Calculated properties

* Hf2Sn3S9Se [No. 8], two-dimensional crystal, 2L: r2SCAN+D3(BJ) conduction band minimum below the vacuum level 5.31 eV
* Al2AsBi [No. 122], (110) surface, 8.5 Å thick film: HSE12+SOC conduction band minimum below the vacuum level 3.80 eV